First-principles data

Ti3TaTl2C2 (space group P3m1) by PET-MAD-S 1.6 (machine-learned potential) (remark: without LO-TO splitting) => top optical phonon 608 cm-1
MnAs2O6 (space group P-31m) by LDA => calculated band gap 0.79 eV
GaSCl (space group R3m), on the lattice of AlSCl by HSE06+D3 => elastic constant C33 20.15 GPa, elastic constant C44 3.12 GPa, Poisson's ratio (Hill average) 0.270
LaSc2Si4 (space group Immm), (001)-plane biaxial strain: -1.5%, cell clamped out of plane by vdW-DF-C09 => density of states within about 0.2 eV of the Fermi level 0.432 states/eV per atom
wolfram (W) (space group Fd-3m), (001) in-plane biaxial strain of +1.5% by PET-OMat-S (machine-learned potential) => energy relative to the unstrained cell 5.675 meV/atom, mean in-plane stress, positive in tension 3.586 GPa
Ti2PdNiSi4 (space group Pm), under uniaxial strain of -2.4% in the [010] direction by r2SCAN+rVV10 => calculated band gap 0.00 eV
ScTaFeGe2 (space group C2/m) by AM05 => density of states within about 0.2 eV of the Fermi level 0.474 states/eV per atom
Ti4CdSiC2 (space group P-6m2) by GGA-PBEsol => volume 13.6 Å³/atom